Ag3Bi4O12 (Im-3) / r²SCAN / bulk modulus B 131 GPa
ZrGa₂O₅ (Cmcm) / r²SCAN / calculated band gap 4.25 eV
ZrSm₂PbO₇(112) slab (P4₁22) / r²SCAN (remark: 4f levels left out) / ionization potential (IP) 5.83 eV
Sr₄SiSe₂ (I4̄2d), neutral Se monovacancy, in the selenium-rich limit / r²SCAN / formation energy E_f 4.90 eV